Computed values

InGaZnO4 (amorphous, quench rate = 270 K/ps), O atom (bonded to 1 In, 2 Ga and 1 Zn at 1.86 to 2.20 Å), melt-quench model no. 7, without defects
functional: r2SCAN
remark: such values missed their lab check; a learned potential made the glass; the sign means little, as η is near 1
¹⁷O QCC (C_Q): 1.67 MHz
asymmetry parameter η of the electric field gradient tensor: 0.99